Computed values

CoMn$_5$O$_4$ [P4mm, tetragonal] was studied in DFT (r2SCAN), where its shear modulus equals 51 GPa and its Young's modulus equals 134 GPa.

YZrONS [P$\bar{3}$m1, trigonal] was studied in DFT (r2SCAN), where its density equals 5.20 g/cm³, its energy above competing phases equals 21 meV/atom and its cohesive energy equals 6.81 eV/atom.

Within DFT (r2SCAN), Cu2In3Ga [P-4m2] is found to have a spin polarisation of the current, negative for the minority spin of 0.00 %, a lowest plasma frequency of any direction of 7.84 eV, a highest plasma frequency of any direction of 8.10 eV, a resistivity times mean free path of 9.8 10⁻¹⁶ Ω m², a resistivity times mean free path, along the best axis of 9.6 10⁻¹⁶ Ω m² and a resistivity times mean free path, along the worst axis of 10.3 10⁻¹⁶ Ω m².

AgMg2InS4 [Cmmm] was studied in DFT (r2SCAN), where its volume equals 18.9 Å³ per atom.

The (11-21) surface of Dy3Ga2Sn3 [P-62m] was studied in DFT (r2SCAN), where its surface energy equals 0.96 J/m².

Fe$_4$Co$_4$Al$_5$Si$_3$ [P$\bar{4}$3m, cubic] (spin-orbit: if heavy) was studied in phonons alone in r²SCAN, at 300 K, where its phonon-limited resistivity at 300 K equals 2.58 μΩ cm and its mean free path of electrons at 300 K in r2SCAN, with any correction for spin-orbit coupling equals 98.8 nm.

The (100) surface of CaAuSi3 [I4mm] was studied in DFT (r2SCAN), where its surface energy equals 0.78 J/m².

TiOSe [P213] was studied in r²SCAN+U with the gap of HSE06, with independent particles, where its film's extinction coefficient k at 365 nm equals 1.85 and its film's refractive index n at 365 nm equals 4.16.

Within hybrid DFT (HSE06), Si$_5$O$_9$(C$_2$O$_4$) [C2, monoclinic] is found to have a computed band gap of 5.79 eV.

Within DFT (r2SCAN), ScMnCo$_2$ [Fm$\bar{3}$m, cubic] is found to have a volume of 13.2 Å³ per atom.

MgTi4O9 [P-1] was studied in hybrid DFT (HSE06), where its computed least direct gap equals 4.11 eV, its density equals 4.13 g/cm³ and its energy above competing phases equals 43 meV/atom.

PdSiS [P2$_1$3, cubic] was studied in r²SCAN+rVV10, where its magnetic moment equals 0.00 μB per atom.

Within r²SCAN+rVV10, the Y$_2$AgInTe$_4$(10$\bar{1}$7) surface [R3m, rhombohedral] is found to have a surface energy of 0.45 J/m².

the TaSi$_2$(102) surface [I4/mmm, tetragonal] was studied in DFT (PBEsol), where its surface energy equals 2.30 J/m².

HgGeS [P2$_1$/m, monoclinic] was studied in r²SCAN+rVV10, where its density equals 6.96 g/cm³, its energy above competing phases equals 79 meV/atom and its cohesive energy equals 2.73 eV/atom.

CaCo2Ni2 [I4/mmm] was studied in DFT (r2SCAN), where its formation energy equals 0.16 eV per atom.